Task: estimate the r²SCAN result for rhombohedral CsGaH4 (R3m, rhombohedral).
Answer: D_calc 2.85 g/cc, energy relative to the most stable decomposition products 18 meV atom⁻¹ and cohesion energy 2.40 eV per atom